Computed values

formula; space group; system; method; result
Ga1 Rh1 Sr1; No. 129; -; HISS; mean density of states in a window of roughly ±0.2 eV centred on E_F 0.149 states/eV per atom
RbSb2Se4; P-1; (110) surface, 10.6 Å film; HSE06; "average distance from each atom to its closest neighbor 2.655 Å; height difference between the highest and lowest nuclei in the film 9.988 Å; separation of the closest pair of atoms 2.371 Å"